## gaseous CoCp(CO)(OH2)⁺, doublet, cation of: aqua(carbonyl)(cyclopentadienyl)cobalt
ωB97X-D3(BJ) results
shortest distance from the central cobalt atom to a ligand carbon atom: 1.850 angstrom
longest Co–C distance from the central atom to a ligand: 2.132 angstrom
r(Co-O) (center to ligand): 1.966 angstrom
C–Co–Cp(centroid) angle: 125 °
bond angle ∠(C–Co–O): 100 °
angle subtended at Co by the cyclopentadienyl ring centre and the O atom: 135 °